We ran rev-vdW-DF2//r2SCAN+rVV10 on NH2 on clean α-Al2O3(0001) (coverage 0.73 per nm², intact) (remark: not checked against measurements) and found that its adsorption energy (negative if bound) is -1.79 eV. We ran rev-vdW-DF2 on cyclo[CH2CH2CH2CH2CHCH] adsorbed on Si-terminated C49-TiSi2(021) (axes a < c < b) (remark: this method missed its lab check) and found that its adsorption energy E_ads (negative = bound) is -1.18 eV and its formation energy relative to CH4(g) and H2(g) is 4.04 eV. When CF4 adsorbed on OH-terminated amorphous InGaZnO4 (6.9 OH nm⁻²) (coverage 0.86 per nm², intact) is calculated with HSE06-D3//r2SCAN+rVV10 (remark: not checked against measurements; one small patch, and a learned potential made the glass; the surface is metastable, as it has a lower form), the adsorption energy (negative if bound) is -0.23 eV. We ran HSE06-D3//r2SCAN+rVV10 on MoO2Cl2 on the clean bixbyite In2O3(111) surface (coverage 0.56 per nm², intact) (remark: not checked against measurements; at best metastable, as a reacted form is lower in r2SCAN+rVV10) and found that its adsorption energy (negative if bound) is -2.11 eV. When α-cristobalite SiO2(101) with 4.9 Si-H per nm² and adsorbed SiCl4 (coverage 0.61 per nm², intact) is calculated with RPA+rSE@PBEsol//r2SCAN+rVV10 (remark: not checked against measurements), the adsorption energy (negative if bound) is -0.31 eV. When adsorbed Al(CH3)3 on Al/Co-terminated CoAl(110) is calculated with r2SCAN+rVV10//rev-vdW-DF2 (remark: the same calculation in rev-vdW-DF2 missed its lab check; some starts fell apart, so it may be short-lived; the slab's lower magnetic state isn't used), the adsorption energy E_ads (negative = bound) is -1.70 eV and the reaction energy of formation from solid aluminum, gaseous CH4 and gaseous H2 is 0.48 eV. When CH3NHCHCH2_ads on cobalt (0001) is calculated with r2SCAN+rVV10//rev-vdW-DF2 (remark: the same calculation in rev-vdW-DF2 missed its lab check), the adsorption energy E_ads (negative = bound) is -1.63 eV and the E_form (ref. CH4(g), NH3(g), H2(g)) is 2.42 eV. When HfCp(NMe2)3 adsorbed on bare Pt(111) (coverage 0.94 per nm², intact) is calculated with rev-vdW-DF2 (remark: the same calculation in r2SCAN+rVV10 missed its lab check), the adsorption energy (negative if bound) is -2.64 eV.